{"formula": "Hf4CoNi3Si4", "sg": "Pm", "xc": "TPSS", "density of states within about 0.4 eV of the Fermi level [states/eV per atom]": 0.554}
{"formula": "Ti-Cu-Al compound TiCu₂Al", "sg": "P4/mmm", "case": "P4/mmm chemical order, 67% hetero-pairs", "xc": "BEEF-vdW", "density of states within about 0.4 eV of the Fermi level [states/eV per atom]": 0.842}
{"formula": "Sn", "sg": "Cmcm", "case": "+3% biaxial strain in the (001) plane", "xc": "PBEsol", "density of states within about 0.4 eV of the Fermi level [states/eV per atom]": 0.161, "energy relative to the unstrained cell [meV/atom]": 15.60, "mean in-plane stress, positive in tension [GPa]": 2.099}
{"formula": "titanium oxide Ti₆O", "sg": "P3̄1c", "case": "(101̄0) plane strained biaxially by +3.6%", "xc": "PBEsol", "density of states within about 0.4 eV of the Fermi level [states/eV per atom]": 0.940, "energy relative to the unstrained cell [meV/atom]": 23.24, "mean in-plane stress, positive in tension [GPa]": 7.347}
{"formula": "tantalum tungsten selenide TaW₃Se₈", "sg": "P6̄m2", "case": "-1% strain applied along the [112̄0] axis", "xc": "GFN1-xTB (tight binding)", "density of states within about 0.4 eV of the Fermi level [states/eV per atom]": 0.352, "energy relative to the unstrained cell [meV/atom]": 0.966, "uniaxial stress, positive in tension [GPa]": -1.556}
{"formula": "C₉H₇Bi₃", "sg": "P1̄", "xc": "r2SCAN+D3(BJ)", "density of states within about 0.4 eV of the Fermi level [states/eV per atom]": 0.130}
{"formula": "Ga₅AlN₃As₃", "sg": "P3m1", "xc": "MVS", "density of states within about 0.4 eV of the Fermi level [states/eV per atom]": 0.075}
{"formula": "Ti2NbNi3Cu3Al3", "sg": "Imm2", "case": "at 10 GPa", "xc": "optPBE-vdW", "density of states within about 0.4 eV of the Fermi level [states/eV per atom]": 0.364}
{"formula": "V-Co compound VCo₃", "sg": "P6₃/mmc", "case": "(101̄0) plane strained biaxially by -2%", "xc": "HISS", "density of states within about 0.4 eV of the Fermi level [states/eV per atom]": 0.273}
{"formula": "V-Mn-Pt-Al compound VMnPt₄Al₂", "sg": "P4mm", "xc": "HSE06", "density of states within about 0.4 eV of the Fermi level [states/eV per atom]": 0.236, "largest spin moment on one atom [μB]": 4.247}
{"formula": "Ba-Ag-Ni-Al compound BaAgNiAl₅", "sg": "C2/m", "case": "+0.75% strain applied along the [010] axis", "xc": "optPBE-vdW", "density of states within about 0.4 eV of the Fermi level [states/eV per atom]": 0.327}
{"formula": "titanium molybdenum germanide TiMoGe", "sg": "Pnma", "case": "at 5 GPa", "xc": "LDA", "density of states within about 0.4 eV of the Fermi level [states/eV per atom]": 0.554}
{"formula": "Cu4In3Sn3Sb2", "sg": "R3m", "case": "on the lattice of Au4In3Sn3Sb2", "xc": "LDA", "density of states within about 0.4 eV of the Fermi level [states/eV per atom]": 0.481}
{"formula": "Sc-Hf-Fe compound ScHf₂Fe₉", "sg": "R3̄m", "case": "-1.5% strain applied along the [0001] axis", "xc": "PBEsol", "density of states within about 0.4 eV of the Fermi level [states/eV per atom]": 1.067, "spin polarisation near the Fermi level [%]": -8.53, "largest spin moment on one atom [μB]": 1.766, "energy relative to the unstrained cell [meV/atom]": 2.346, "uniaxial stress, positive in tension [GPa]": -3.610}
{"formula": "C₁₈H₁₀Cl₂Sb₂O₄", "sg": "P2₁/c", "xc": "PBEsol+D3(BJ)", "density of states within about 0.4 eV of the Fermi level [states/eV per atom]": 0.058}
{"formula": "In₄Ga₂N₃As₃", "sg": "P4̄m2", "xc": "r2SCAN", "density of states within about 0.4 eV of the Fermi level [states/eV per atom]": 0.145, "shear modulus (Hill average) [GPa]": 34.02, "Young's modulus (Hill average) [GPa]": 90.89, "elastic constant C11 [GPa]": 135.8, "elastic constant C12 [GPa]": 68.88, "elastic constant C13 [GPa]": 73.92}